Simulation summary

According to GGA-PBEsol, CrWMo2O12 (P1) (remark: doubtful: the cell and its end members may not have kept one structure) has an enthalpy of mixing ΔH_mix from the P21 end members WMoO6 and CrMoO6 of 7.929 meV per atom.